First-principles data

t-Hf₀.₅Zr₀.₅O₂ (P42/nmc), clamped to the polar phase's (011) plane at 0% biaxial strain, in its own lowest orientation, one quasi-random Hf16Zr16O64 cell by r²SCAN+rVV10 => effective coordination number of hafnium 6.4, average bond distance of Hf to its bonded neighbors 2.135 Å, effective coordination number of zirconium 6.5, average bond distance of Zr to its bonded neighbors 2.148 Å, effective coordination number of oxygen 3.2, average bond distance of O to its bonded neighbors 2.141 Å